Simulation summary

When the etch step *YF3 + *O + HF(g) + HF(g) → *YF3-F + *O-H + HF(g) (HF splitting its H-F bond over YF3 and O, with a second HF as the proton's relay) on fluorinated bixbyite Y2O3(111) at 9.3 F/nm² (periodic slab with a lateral area of 1.94 nm²) is calculated with r2SCAN+rVV10 (remark: one edge is a state of the slab's back; the surface has many forms, and lower ones may exist), the calculated gap between the highest occupied and lowest unoccupied levels of the thin slab before reaction, including surface states is 3.57 eV and the calculated HOMO–LUMO gap of the thin slab after the step (including surface states, any gaseous product removed) is 3.58 eV. When Mo on Si's site in TiSi [Pnma] is calculated with PBEsol on r2SCAN geometries (remark: not checked against measurements), the Mo impurity formation energy, referenced to bulk Mo and bulk Si is 3.03 eV. When the reaction SiF2CH3* → SiFCH3* + F* on Si/Ti-terminated C54-TiSi2(131) (axes a < b < c) is calculated with rev-vdW-DF2 (remark: this method missed its lab check; a reactant or product has no intact minimum; further bonds break past the saddle), the activation energy from the adsorbed reactant is 0.02 eV. When a surface Ni atom (bonded to 4 Si, and to O of the adsorbate; 0.2 Å above the adsorbate-free surface's top heavy atom) beside intact adsorbed Ti(OiPr)4 on bare (010) surface of NiSi (space group Pnma, b < a and b < c) (adsorbed at an areal density of 0.44/nm²) is calculated with PBEsol ΔSCF on r2SCAN+rVV10 geometries (remark: its lab check passed, but had no case like this; the thin slab distorts; the surface is metastable, as it has a lower form; partly dissociated, with a bond stretched by over 18%), the XPS chemical shift of Ni 2p3/2 from the substrate component is -0.70 eV. We ran rev-vdW-DF2//r2SCAN+rVV10 on the reaction Me* → CH2* + H* (ligand's decomposition on a metal; following CH4 → Me* + H) on adsorbate-free Pt(111) (1.07 nm² slab cell) (remark: its electronic state is in doubt) and found that its energy barrier is 0.76 eV and its reverse activation barrier E_a(rev) is 0.57 eV. We ran rev-vdW-DF2 on a W monomer on bare TaC(100) (remark: the same calculation in r2SCAN+rVV10 missed its lab check on barriers) and found that its adatom migration barrier for hopping in the most favourable direction is 0.300 eV. When chlorine incorporated in place of oxygen in an amorphous oxide of In, Ga and Zn in the atomic ratio 1:2:1 (fourfold oxygen site, bonds of 1.95 and 1.98 Å to Ga, 2.03 Å to Zn and 2.16 Å to In before defect formation) is calculated with DFT-HSE06 (remark: a learned potential made the glass; not checked against measurements; one site in one model; may include the glass's own relaxation), the Fermi level, counted upwards from the conduction band minimum, at which the ion takes two electrons and parts into a neutral O vacancy and a distant ion (charge +1) is 0.47 eV. When Zn migration by the interstitial mechanism in Nb [Im-3m] is calculated with DFT-r2SCAN, the net atomic charge of Zn from Bader analysis, lowest-energy state is -0.98 e, the magnetic moment of Zn in the lowest-energy state is 0 Bohr magnetons, the relaxation volume in the lowest-energy state is 21.6 Å^3 and the nearest zinc-niobium separation in the lowest-energy state is 2.35 Å. We ran optB86b-vdW on r2SCAN geometries on the Be_Mo defect in MoN [No. 62] (remark: not checked against measurements; the perfect host can distort, which makes this less sure) and found that its Be impurity formation energy, referenced to bulk Be and bulk Mo is 0.42 eV. When the reaction Ni* + Cl* + Hacnac(g) → Ni(acnac)* + HCl(g) (acnac = 4-iminopent-2-en-2-olate) at a top Ni atom (originally bonded to 5 Cl) on NiCl2(10-14) (lateral cell area of 1.44 nm²) is calculated with HSE06-D3(BJ)//r2SCAN+rVV10 (remark: not checked against measurements), the reaction energy for uptake of the ligand is 0.23 eV. When Ar trapped at a vacancy of Ir in IrAl [Pm-3m] (Ar next to 8 Al and 6 Ir, including the vacancy's formation, Ar taken from Ar gas, removed Ir referred to the pure element) is calculated with RPBE on rescaled r2SCAN geometries (remark: not checked against measurements; the real crystal is probably full of vacancies, unlike this ideal one), the energy of solution ΔE_sol (ZPE not included) is 8.34 eV and the energy of solution corrected for zero-point vibrations using r2SCAN frequencies is 8.38 eV. When the (La_Al–C_Al) defect complex in α-Al2O3 (charge -1, C1 symmetry, atom: the defect's C, with 2 O as neighbours) is calculated with DFT-r2SCAN, the highest single-atom vibrational wavenumber with all other atoms frozen is 914 cm-1, the Einstein wavenumber along the intermediate principal axis (all other atoms fixed) is 826 cm-1 and the lowest vibrational wavenumber from the single-atom partial Hessian (all other atoms frozen) is 471 cm-1. We ran TASK on an O vacancy near the interface of nitrided SiO2 on 4H-SiC(11-20) (distance to interface 1 = 0.6 Å, in a-SiO2, Si coordination number 2) (remark: one site in one model; a metastable level in HSE06; the defect moves or rebonds away from this site; the same calculation in HSE06 missed its lab check) and found that its thermodynamic charge-state transition energy (-1/-2) measured from the valence band top of 4H-SiC is 2.85 eV. We ran DFT-r2SCAN on Pt on C's site in C [Fd-3m] (in its lowest form at each charge) and found that its lowest eigenvalue of the elastic dipole tensor in charge state +1, with the Fermi level at the VBM (positive for lattice expansion) is 35.7 eV, its P_2 (principal elastic dipole components ordered P_1 ≤ P_2 ≤ P_3, positive = expansive), q = +1, E_F = E_VBM is 35.7 eV and its P_1 in the +1 charge state for E_F = E_v (elastic dipole principal values ordered P_1 ≥ P_2 ≥ P_3, positive for dilatation of the crystal) is 48.3 eV. We ran DD-PBE0 on HSE06 geometries on F on O's site next to Hf on Zr's site in monoclinic ZrO2 [P21/c] (charge 0, spin 1/2, on the O site with 3 Zr at a mean 2.09 Å, about C1 symmetry, nucleus: Zr with 7 O at 2.09 to 2.28 Å, 3.37 Å from the atom with the most spin) (remark: hardly checked against measurements for such a metal; the orbital term is left out, and may be large; the isotropic part lacks core polarization) and found that its ⁹¹Zr dipolar hyperfine term T (A∥ = a_iso + 2T) is -4.56 MHz. We ran DFT-PBEsol on the band of the bend of OH bonded to Si (one mode per cell) at the reacting site after the step O-Hf(C5H5)(NMe2)(OH)* + H2O → O-Hf(C5H5)(OH)2* + HNMe2 (earlier: HfCp(NMe2)3 binds at O-H and loses NMe2 as HNMe2, then H2O replaces the grafted group's NMe2 with OH, releasing HNMe2) on α-cristobalite SiO2(101) with 4.9 single silanols per nm² (1.6 nm² cell) (remark: such values missed their lab check in r2SCAN+rVV10; the product may have lower forms) and found that its ν̃_harm is 1112 cm-1. When (CH3)3CNH2* → CH3C(CH2)(CH3)NH2* + H* on Rh(111) with 2.5 nm⁻² of preadsorbed N,N'-dimethylacetamidinate (1.57 nm² cell, Me-amd: N,N'-dimethylacetamidinate) is calculated with r2SCAN+rVV10//rev-vdW-DF2 (remark: the same calculation in rev-vdW-DF2 missed its lab check on clean surfaces' barriers; any barrier to entering the layer is left out; the slab's lower magnetic state isn't used), the E_TS relative to the gas-phase reactant is -0.66 eV. We ran ωB97M-V/C-PCM//B3LYP-D4 on aqueous-phase Si–Si bond scission by water (aided by NH3) in the SiH(SiH3)(OH)-SiH3 cluster model of Si (3 extra explicit H2O, [etchant] = 1 M, associative pathway) (remark: this method missed its lab check) and found that its Gibbs energy change ΔG for forming the prereaction complex from the separated reactants at 25 °C is 20.7 kJ mol⁻¹, its ΔG at 25 °C from the separated reactants to the first transition state (Si–O bond formation with hydrogen transfer) is 49.7 kJ mol⁻¹, its ΔG for forming the first intermediate, an adduct, from the separate reactants at 25 °C is 44.2 kJ mol⁻¹, its ΔG‡ of TS2 (Si–Si scission, 25 °C) measured from the separated reactants is 52.4 kJ mol⁻¹, its ΔG(IM2) relative to isolated reactants (bond cleaved, new group on central atom, T = 25 °C) is 35.4 kJ mol⁻¹ and its free energy of the third activated complex (H transfer) relative to the sum of the individual reactant free energies at 25 °C is 41.3 kJ mol⁻¹. When an N atom (in C3H10AlN2O; bonded to 2 H and N; accepting 2 H bonds from N) of the adsorbed product of the step N-AlMe(OiPr)* + N2H4 → N-Al(OiPr)(NHNH2)* + CH4 (earlier: AlMe2(OiPr) monomer binds at N-H and loses Me as CH4) on AlN(10-10) with one NH2 on each surface Al atom and one H on each surface N atom (adsorbed at an areal density of 1.08/nm²) is calculated with r2SCAN+rVV10 (remark: the product may have lower forms), the N-H bond distance is 1.02 Å, the d(N–N) is 1.44 Å, the minimum H···A hydrogen-bond distance with this atom as acceptor A and N as donor is 2.11 Å and the vertical position with respect to the top non-H surface atom prior to adsorption is 2.1 Å. We ran harmonic transition-state theory on RPBE//rev-vdW-DF2 on Al(CH3)3F* + WOF3* → Al(CH3)2F* + WO(CH3)F3* on W(110) (remark: a bond is so stretched that an adsorbate may be little more than its pieces; a lower path, on which other bonds change too, may exist; further bonds break past the saddle) and found that its 300 °C reverse rate constant per site at unit coverages, log10(k/s⁻¹) is -0.6. When a capacitor at V = 0 (film: wurtzite ZnO (0001), both electrodes: TiC (111) with Ti termination) (8 cation planes thick, rock-salt TiC strained to fit the film, single domain, planes counted from the interface that the polarization points away from) is calculated with r2SCAN+rVV10 (remark: not checked against measurements; the electrode is strained by up to 5.7%; an interface reacted), the g(E_F) for cation layer 7 is 0.049 per eV per cation and the g(E_F) for cation layer 8 is 0.082 per eV per cation. We ran HSE06 on r2SCAN+rVV10 geometries on tetragonal (P42/nmc) HfO2 with Be on 3.12% of the cation sites and compensating vacancies on 1.56% of the O sites (clamped to the polar phase's (001) plane at 0% biaxial strain, in its own lowest orientation, one quasi-random Hf31BeO63 cell) (remark: not checked against measurements; the tetragonal cell is distorted, and is tetragonal only on average) and found that its highest occupied level relative to that of the polar Pca2_1 film, aligned at the anions is -0.13 eV and its conduction band minimum relative to that of the polar Pca21 film (aligned at the anions) is 0.52 eV. When the protonolysis reaction Ta(OH)I4(g) + H2O(g) → Ta(OH)2I3(g) + HI(g) is calculated with PW6B95-D3(BJ)//ωB97X-D3(BJ) (remark: the same calculation in ωB97M-V missed its lab check on transition metals' reaction enthalpies), the heat of reaction ΔH at 298 K is -19.0 kJ mol⁻¹. When titanium-doped Hf0.75Zr0.25O2 in the polar Pca2_1 phase, Ti on 6.25% of cation sites (zero external stress, random alloy modelled by one Hf23Zr7Ti2O64 SQS) is calculated with DFT-PBEsol (remark: not checked against measurements), the VRH bulk modulus is 203 GPa and the Hill shear modulus, G_H is 108 GPa.